Calculated properties

Task: estimate the r²SCAN result for the (100) face of Cd2 S2 Te1 Zn1 (Imm2) (6.2 Å thick) (remark: doubtful: the cells may differ in a second way, such as a distortion that only some of them made, so their differences needn't come from the stated change).
Answer: surface energy per unit area 0.37 J m-2

Task: estimate the PBEsol result for the (110) face of Hf3 Mo1 Ru2 (P4/mmm) (6.8 Å thick).
Answer: surface energy per unit area 2.58 J m-2

Task: estimate the r²SCAN result for the (11-20) face of Ag1 Br1 O2 Sr2 (R-3m) (8.0 Å thick).
Answer: surface energy per unit area 0.66 J m-2

Q: What does r²SCAN give for the (010) face of Bi2 O2 Sr2 Te3 (C2/m) (4.2 Å thick)?
A: The surface energy per unit area is 0.38 J m-2.